Computed values

| Formula | System | Functional | Remark | Result |
|---|---|---|---|---|
| amorphous Ga0.6Y0.4O1.5 on GaN | - | r2SCAN with hybrid band edges | a learned potential made the glass; this method failed a lab check: barrier for electrons | conduction band discontinuity (Ga₀.₆Y₀.₄O₁.₅ relative to GaN) 0.885 eV |
| IrO₂/Ga₂AsP (001) | - | r2SCAN | - | interfacial energy -0.77 J/m2 |
| oxygen occupying the arsenic site at the boundary between the Al₀.₅Ga₀.₅As layer and the underlying GaAs(001) | 1.56×10¹⁴ atoms/cm² | r2SCAN | - | energy difference ΔE (As site in the bulk-like region of GaAs minus main interfacial site) 1.10 eV; E(As site, 7th GaAs atomic layer) − E(main interface site) 1.10 eV; energy of the impurity replacing As in the third atomic layer of GaAs with respect to the main interface site 1.12 eV; energy difference ΔE for As-site substitution in the first GaAs atomic layer, measured from the main interface site 0.58 eV; energy at the As site in the second atomic layer of Al₀.₅Ga₀.₅As relative to the main interface site 0.00 eV; energy difference ΔE (As site in the bulk-like region of Al₀.₅Ga₀.₅As minus main interfacial site) 0.01 eV |
| a-ZrO₂ with a crystalline Nb₃AlN₄ metal gate, with 7 interfacial O atoms per nm² | - | r2SCAN | a learned potential made the glass | separated-electrode WF 6.026 eV |